Calculated properties

2H-AlN, Zr<sub>Al</sub>-Ga<sub>Al</sub> pair, charge 0, spin 1/2, about Cs symmetry, nucleus: N with 3 Al at 1.85 to 1.87 Å and 1 Zr at 2.14 Å, 2.14 Å from the atom with the most spin / PBEsol on HSE06 geometries (remark: the sign means little, as η is near 1) / C<sub>Q</sub>(¹⁴N) 0.52 MHz
hexagonal GaN, Zn<sub>Ga</sub>-As<sub>N</sub> pair, charge 0, spin 1/2, about Cs symmetry, nucleus: N with 3 Ga at 1.92 to 1.93 Å and 1 Zn at 1.96 Å, 3.25 Å from the atom with the most spin, mean of 2 alike / r2SCAN on HSE06 geometries / C<sub>Q</sub>(¹⁴N) -0.68 MHz / Voronoi atomic spin population ρ 0.075 electrons